First-principles data

Q: What does WC give for VMnFe4 in #216 (lattice fixed to that of VMoFe4) (remark: doubtful)?
A: The net magnetic moment μ is 1.68 μ_B/atom.